Calculations on an ordered monolayer of the sulfonic acid C12H26O3S (R-SO3H → RSO3* + ½ H2, R = dodecyl) on bare RuAl(110) (3.19 molecules per nm², 2 per cell) with rev-vdW-DF2 (remark: not checked against measurements; r2SCAN+rVV10's magnetism here may be an artefact) yield a ΔE_rxn per molecule (vs uncoated surface + gas, negative if favourable) of -2.52 eV, a reaction energy per unit area relative to the uncoated surface and gas-phase molecules (negative = favorable) of -8.1 eV/nm² and a work function of the surface without the monolayer of 4.95 eV.

Calculations on an ordered monolayer of the sulfonic acid C4H10O3S (R-SO3H → RSO3* + H*, R = butyl, H* on a surface anion) on bare tetragonal SrTiO3(001), SrO-ended (coverage 4.95 molecules nm⁻², 3 per surface cell) with optB88-vdW on rev-vdW-DF2 geometries (remark: not checked against measurements) yield a ΔE_rxn per molecule (vs uncoated surface + gas, negative if favourable) of -3.02 eV.